Ge-site Sb in triclinic La₃Pt₃Ge [P-1] (sublattice concentration 1/4) was studied in HSE, where its average DOS within approximately ±0.4 eV of the Fermi level equals 0.572 states/eV per atom.
Within r2SCAN+SOC, trigonal RhZn₁₅ [P312] is found to have an average DOS within approximately ±0.4 eV of the Fermi level of 0.226 states/eV per atom.
orthorhombic MgIn₂AlSn₂ [Ibam] was studied in r2SCAN+rVV10 (remark: doubtful), where its average DOS within approximately ±0.4 eV of the Fermi level equals 0.302 states/eV per atom.
Sn substituting for In in Ti6CoIn2 [P-62m] (1 in 6) was studied in GGA-PBEsol, where its average DOS within approximately ±0.4 eV of the Fermi level equals 1.234 states/eV per atom.
Within LAK, Pt-site Ti in hexagonal Pt₂B [P6₃/mmc] (sublattice concentration 1/16) is found to have an average DOS within approximately ±0.4 eV of the Fermi level of 0.456 states/eV per atom.
cubic MnCo₄In [F-43m] was studied in GGA-PBEsol, where its average DOS within approximately ±0.4 eV of the Fermi level equals 1.177 states/eV per atom, its spin polarization ratio near the Fermi energy equals -49.67 % and its maximum local spin moment equals 3.330 Bohr magnetons.
Within HSE, a neutral missing C atom (site 3 of 3) in tetragonal NbSi₄C₅ [I-4m2] (50-atom simulation cell) is found to have an average DOS within approximately ±0.4 eV of the Fermi level of 0.130 states/eV per atom.
A neutral Mn vacancy in BaMnPF [P4/nmm] (32-atom cell) was studied in r²SCAN, where its average DOS within approximately ±0.4 eV of the Fermi level equals 0.229 states/eV per atom, its net magnetic moment of the simulation cell (spin only) equals 33 Bohr magnetons and its maximum local spin moment equals 4.300 Bohr magnetons.
A neutral missing N atom in hexagonal ScTiSnN [P6₃mc] (32-atom simulation cell) was studied in GGA-PBEsol, where its average DOS within approximately ±0.4 eV of the Fermi level equals 0.546 states/eV per atom.
Within HSE12s, Zr2TiCo2Si3 [Cmc21] is found to have an average DOS within approximately ±0.4 eV of the Fermi level of 0.456 states/eV per atom and an excess enthalpy over a mechanical mixture of Cmcm Zr₃Co₂Si₃ and Cmcm Ti₃Co₂Si₃ of 22.70 meV/atom.
Y substituting for Ir in IrGe4 [P3121] (1 in 6) was studied in HSE, where its average DOS within approximately ±0.4 eV of the Fermi level equals 0.239 states/eV per atom.
Within r2SCAN+SOC, a neutral missing Rh atom in orthorhombic RuRhAl₁₂ [Amm2] (56-atom simulation cell) is found to have an average DOS within approximately ±0.4 eV of the Fermi level of 0.311 states/eV per atom.
rhombohedral Ti₆NbMoC₄ [R3m] was studied in HSE03, where its average DOS within approximately ±0.4 eV of the Fermi level equals 0.548 states/eV per atom.
Within OFR2, hexagonal MoN [P6₃/mmc] (remark: doubtful: the average over energy may be far from the value at the Fermi level itself, and can even change the other way) is found to have an average DOS within approximately ±0.4 eV of the Fermi level of 0.408 states/eV per atom.
V2Pt3Se5Te5 [Cm] was studied in r2SCAN+rVV10, where its average DOS within approximately ±0.4 eV of the Fermi level equals 0.383 states/eV per atom, its spin polarization ratio near the Fermi energy equals 44.28 % and its maximum local spin moment equals 1.494 Bohr magnetons.
monoclinic Mo₂Ru₃Co [Cm] was studied in r²SCAN, where its average DOS within approximately ±0.4 eV of the Fermi level equals 0.977 states/eV per atom, its spin polarization ratio near the Fermi energy equals -8.43 % and its maximum local spin moment equals 1.623 Bohr magnetons.
Zn-site Ga (site 2 of 2) in orthorhombic PtCu₃Zn₄ [Pmma] (sublattice concentration 1/16) was studied in MS-PBEl, where its average DOS within approximately ±0.4 eV of the Fermi level equals 0.291 states/eV per atom.
Within GGA-PBEsol, a neutral Bi-on-Cu antisite defect (6-fold site) in cubic Cu₇BiO₁₂ [Im-3] (40-atom simulation cell) is found to have an average DOS within approximately ±0.4 eV of the Fermi level of 0.382 states/eV per atom.
Within r2SCAN+SOC, Ba-site Rb (12-fold site) in rhombohedral Ba₄As [R-3m] (sublattice concentration 1/28) is found to have an average DOS within approximately ±0.4 eV of the Fermi level of 1.024 states/eV per atom.
hexagonal MgY₂N [P6₃/mmc] was studied in HSEsol, where its average DOS within approximately ±0.4 eV of the Fermi level equals 0.726 states/eV per atom.
Within TM, a neutral Rh-on-La antisite in LaRhCuZn [R3m] (32-atom cell) is found to have an average DOS within approximately ±0.4 eV of the Fermi level of 0.530 states/eV per atom.
Ti-site Al (15-fold site) in rhombohedral Ti₂Nb₄Co₇ [R3m] (sublattice concentration 1/8) was studied in GGA-PBEsol, where its average DOS within approximately ±0.4 eV of the Fermi level equals 1.237 states/eV per atom, its spin polarization ratio near the Fermi energy equals -4.06 %, its net magnetic moment of the simulation cell (spin only) equals 4.816 Bohr magnetons and its maximum local spin moment equals 0.746 Bohr magnetons.
Pt-site Rh in hexagonal Pt₂Si₃ [P6₃/mmc] (25% Rh doping) was studied in LDA+SOC, where its average DOS within approximately ±0.4 eV of the Fermi level equals 0.275 states/eV per atom.
D019 MoIr₃ was studied in vdW-DF3-opt1, where its average DOS within approximately ±0.4 eV of the Fermi level equals 0.650 states/eV per atom.
Hf2InTe4 [P2/m] was studied in r²SCAN, where its average DOS within approximately ±0.4 eV of the Fermi level equals 0.418 states/eV per atom.
Within HSE, rhombohedral Pd₁₆Al₁₅Ir [R3] is found to have an average DOS within approximately ±0.4 eV of the Fermi level of 0.314 states/eV per atom.
Within LDA, Al-site Ge in tetragonal TaAl [I4₁/amd] (sublattice concentration 1/18) is found to have an average DOS within approximately ±0.4 eV of the Fermi level of 0.601 states/eV per atom.
Pd-site Ni in a sheet of FePd₂O₆ (sublattice concentration 1/8) was studied in PBEsol+SOC, where its average DOS within approximately ±0.4 eV of the Fermi level equals 0.396 states/eV per atom, its net magnetic moment of the simulation cell (spin only) equals 7.997 Bohr magnetons, its maximum local spin moment equals 1.748 Bohr magnetons and its largest absolute orbital contribution to an atom's magnetic moment equals 0.098 Bohr magnetons.
A neutral missing Al atom (site 1 of 6) in orthorhombic TiNbW₂Al₁₂ [Pmmm] (32-atom simulation cell) was studied in optB88-vdW, where its average DOS within approximately ±0.4 eV of the Fermi level equals 0.236 states/eV per atom.
tetragonal Sc₆AlSn [P4/mmm] was studied in HSE12s, where its average DOS within approximately ±0.4 eV of the Fermi level equals 1.263 states/eV per atom.
A neutral missing Mg atom in monoclinic MgAu₃Cu [C2/c] (30-atom simulation cell) was studied in r²SCAN, where its average DOS within approximately ±0.4 eV of the Fermi level equals 0.290 states/eV per atom.
Within rVV10, a neutral Sb-on-Se antisite defect in triclinic Sb₆S₂Se₂Te₅ [P-1] (30-atom simulation cell) is found to have an average DOS within approximately ±0.4 eV of the Fermi level of 0.313 states/eV per atom.